Simulation summary

[r²SCAN] VAl12 (P6_3/m): volume per atom = 15.7 Å3/atom
[r²SCAN] Sc5Si6 (Cmmm): crystallographic density Dx = 3.34 g/cm³, ΔE vs. competing phases = 29 meV per atom, cohesive energy = 5.14 eV/atom, DOS at EF = 0.37 per eV per atom
[HSE06+D3] Ge7Se12F4 (I-4): computed VBM–CBM gap = 2.12 eV
[r2SCAN+rVV10] Zr2N2Te(10-10) surface (P6_3/mmc): surface energy per unit area = 1.05 J/m^2
[r²SCAN] RbCaAu2As2 (P-3m1): volume per atom = 26.2 Å3/atom
[r2SCAN+rVV10] AgCuGaBS4 (I-4), substitutional P on the S site (P_S): RT width of the acceptor PL band = 0.20 eV
[r2SCAN, harmonic] Na3LiMo6Se8 (P-1): lowest zone-center optical phonon frequency from r2SCAN (imaginary modes shown as negative) = 61 1/cm, highest optical phonon frequency at the Gamma point calculated with r2SCAN without LO/TO splitting = 403 1/cm, lowest wavenumber of the cell-doubling phonons calculated with r2SCAN (negative if imaginary) = 32 1/cm, r²SCAN minimum phonon frequency (negative if imaginary, otherwise set to 0) = 0 1/cm, maximum phonon frequency (r2SCAN) = 412 1/cm, first moment of the normalized r2SCAN phonon density of states = 187 1/cm
[r²SCAN] cubic KSbF6: formation energy per atom = -2.77 eV/atom